{"formula": "substrate-free HfO2 film with a thickness of 4 cation layers, cut parallel to the (111) plane of the polar Pca21 crystal", "case": "c-axis polarization, per 45 Å² cell: 1 extra F⁻ on the positive side, 1 F in place of O on the negative side", "xc": "one-shot HSE06 on r²SCAN+rVV10 orbitals and geometries", "remark": "this method missed its lab check; the k-mesh can miss a band edge", "bulk-referenced ionization potential of the positively polarized surface [eV]": 8.68, "ionization energy from the bulk VBM at the negative polar surface [eV]": 8.09}
{"formula": "free-standing (110) film of 12 cation layers cut from zinc blende (F-43m) AlN", "case": "hkl relative to a 4.4 Å × 4.4 Å × 4.4 Å cell, unpassivated", "xc": "r²SCAN+rVV10", "remark": "not checked against measurements; the k-mesh can miss a band edge", "average ionization potential of the two surfaces [eV]": 5.87, "mean of the top- and bottom-surface EAs [eV]": 2.59, "theoretical energy gap (counting any surface states) [eV]": 3.27}